DFT results

GGA-PBEsol predicts that the P21/c monoclinic phase of Hf0.5Zr0.5O2 with Sc dopants at 6.25% of cation sites and charge-neutralizing O vacancies at 1.56% of sites (clamped to the polar phase's (111) plane at +3% biaxial strain, in its own lowest orientation, one quasi-random Hf15Zr15Sc2O63 cell) (remark: not checked against measurements) has an energy relative to the polar o-phase (Pca2_1) film of -51.1 meV per formula unit.
r2SCAN+rVV10 predicts that the reaction O-H* + Hf(NMe2)4 → O-Hf(NMe2)3* + HNMe2 (Hf(NMe2)4 = tetrakis(dimethylamido)hafnium) at a full inhibitor layer of butylphosphonic acid (bound by BuPO3H2 + OH* → PC4H10O3* + H2O; 4.5 per nm²), less one molecule per cell, on m-ZrO2(-111) hydroxylated with 4.5 bridging OH nm⁻² (1.33 nm² cell) (remark: not checked against measurements; a higher saddle may lie on the way; an unconfirmed saddle; the reference layer relaxed to a lower form) has a transition-state level, with the zero of energy at the separated reactants of 0.80 eV, an activation barrier from the adsorbed state of 1.63 eV and a shift of the transition-state energy by the inhibitor, inhibited less uninhibited surface, each at its best site of 3.27 eV.
HISS gives a Si interstitial neighboring Sn at a substitutional site (Si_i–Sn_Si) in diamond cubic Si (net spin 0 μB at charge +2 and 1 μB at charge +1) (remark: one charge is never the lowest (negative U); this method missed its lab check) an ε(+2/+1) − E_v of 0.90 eV and an E_c − ε(+2/+1) of 0.52 eV.
r2SCAN ΔSCF on r2SCAN+rVV10 geometries gives a C atom (in C11H20O2; bonded to H and 2 C) of reacted 2,2,6,6-tetramethyl-3,5-heptanedione (enol) (turned into C12H23O2 (with CH3 from the slab, on Si)) on amorphous SiO2 with a surface Si-CH3 density of 4.1 nm⁻² (coverage 0.34 per nm²) (remark: not checked against measurements; one small patch, and a learned potential made the glass; other products may be lower) a core-level C 1s binding-energy shift (relative to C bonded to H and 2 C in gaseous Hthd) of -1.26 eV, an initial-state part of the C 1s shift (relative to C bonded to H and 2 C in gaseous Hthd) of -0.48 eV and a final-state (screening) part of the C 1s shift (relative to C bonded to H and 2 C in gaseous Hthd) of -0.78 eV.
r2SCAN+rVV10 gives Pca2₁ Hf0.5Zr0.5O2 with 12.5% Fe on cation sites, compensated by vacancies on 3.12% of O sites (stress-free, one quasi-random Hf14Zr14Fe4O62 cell, uniform polarization reversal with oxygen crossing the cation planes, through Pbcm) (remark: this method missed its lab check; includes an atom's hop to another site; an electronic state is unsure; real films switch at far lower fields) an E_c,int from the path's maximum slope, forward direction of 14.9 MV/cm and an intrinsic coercive field from the maximum slope of the switching path, backward of 12.6 MV/cm.
r2SCAN+SOC predicts that RbBi2 (Fd-3m) (r2SCAN structure) (remark: without dispersion, so weakly bound layers or chains may lie too far apart) has a ρ₀λ figure of merit in the constant-mean-free-path approximation of 21.5 ×10⁻¹⁶ Ω m².
ωB97M-V//r2SCAN+rVV10 predicts that the reaction La* + 3 Cl* + pyridine(g) → La vacancy + LaCl3(py)(g) (py = pyridine) at a top La atom (originally bonded to 8 Cl) on LaCl3(10-10) (1.96 nm² cell) (remark: not checked against measurements) has an overall ΔE per removed atom of 4.01 eV.
r2SCAN+rVV10 predicts that the reaction Br* + H* → HBr(g) (recombinative desorption) at two bonded surface atoms (Ge-Br and Ge-H) on otherwise H-covered Si(110) (1.25 nm² cell) (remark: this method missed its lab check on barriers) has an activation energy of 2.05 eV, an E_a,rev (from adsorbed products) of 0.03 eV and an overall barrier height, largest energy difference between any state and a later, higher one, counting desorption of 2.37 eV.